DFT results

Crystal	Symmetry	Case	Functional	Remark	Formation energy per atom [eV atom⁻¹]
MoWS₂Te₂	#10	two-dimensional (2D) nanosheet, 1L	rVV10	-	-0.34
Ga2AlAs3	F222	-	r2SCAN meta-GGA	-	-0.01
Sn₂GeSi	#6	-	HSE06 hybrid DFT	doubtful: it includes the strain energy of another functional's geometry	0.13
Ba3SrPo4	Pm-3m	-	PET-MAD-S 1.6 (machine-learned potential)	-	-1.86
cadmium metatantalate	#12	-	r2SCAN meta-GGA	-	-2.74
V₃N₂	#167	-	DFT (PBEsol)	-	-1.19
BaAu5	P6/mmm	-	optPBE-vdW	doubtful: it includes the strain energy of another functional's geometry	-0.37
NbWV2S5Te3	Pm	-	rev-vdW-DF2	-	-0.74